First-principles data

- In-Ga-Zn oxide (amorphous, 2:3:1 metal atomic ratio), O vacancy with one H 3.0 Å away (charge 0; as H on metal; the missing O was bonded to 2 Ga and 1 Zn; the metals nearest to the vacant site are Zn at 2.1 Å, In at 2.1 Å, In at 2.5 Å, Ga at 3.2 Å and Ga at 3.6 Å): LAK on r²SCAN geometries (remark: not checked against measurements; a learned potential made the glass; this form is never the stable one in HSE06) RMS field spread σ_B of the whole In, Ga and H EPR hyperfine pattern about its center of gravity 601.8 mT, square root of the second central moment of the full EPR spectrum due to In, Ga and H hyperfine interactions without the nucleus contributing most 11.9 mT, fractional spin participation ratio in a supercell of approximately 170 atoms 0.029
- In-Ga-Zn oxide (amorphous, 3:1:2 metal atomic ratio), In atom (bonded to 6 O; 3.95 Å from the defect) at interstitial H (charge +1; as a hydroxyl; nearest metals Zn at 2.4 Å, In at 2.5 Å, Zn at 2.7 Å, In at 2.8 Å and Ga at 2.8 Å): LAK on r²SCAN geometries (remark: such values missed their lab check, which had only other elements; a learned potential made the glass) ¹¹⁵In NMR quadrupolar coupling parameter C_Q -284 MHz